[PBEsol on rescaled r²SCAN geometries] ScAl (Pm-3m, no. 221), freestanding 1.36-nm-diameter nanowire oriented along the [110] direction, 36 atoms per repeat, as Al18Sc18 (remark: functionals differ widely on its moments): density of states at the Fermi level = 0.598 states/(eV atom)
[DFT (PBEsol)] Ru (P63/mmc), randomly placed Mg atoms on Ru sites, 12.0 per 100 lattice sites: typical distance from Mg to the nearest Mg = 2.72 Å, typical distance from Mg to the nearest Ru = 2.65 Å, typical distance from Ru to the nearest Ru = 2.59 Å
[r²SCAN+rVV10] MoCl5 on fluorinated anatase TiO2(101), 5.2 terminal + 5.2 bridging F per nm², coverage 0.86 per nm², intact (remark: the gap nearly closes, so it's sensitive to the cell and method): deformation energy of the surface = 0.21 eV, deformation energy of the adsorbate = 0.32 eV, interaction energy of the deformed adsorbate and surface = -1.13 eV, nonlocal dispersion term of the adsorption energy = -0.43 eV, zero-point energy change on adsorption = 0.02 eV, highest harmonic wavenumber of the adsorbate = 426 cm-1
[RPBE ΔSCF on r²SCAN+rVV10 geometries] adsorbate-free Cu(100), surface Cu atom (bonded to 8 Cu, and to 2 C and Co of the adsorbate; 0.1 Å above the adsorbate-free surface's top heavy atom) beside the adsorbed product of the step CoCp(CO)2 → Co(C5H5)(CO)* + CO*, coverage 0.99 per nm² (remark: its lab check passed, but had no case like this; the product may have lower forms): core-level Cu 2p3/2 binding energy (from the Fermi level, calibrated to one measured line) = 932.73 eV, core-level Cu 2p3/2 binding-energy shift (relative to the substrate's own line) = -0.08 eV